{"compound": "orthorhombic Au₃BaSr", "space_group": "Cmcm", "method": "r²SCAN", "magnetization M [μB/atom]": 0.00}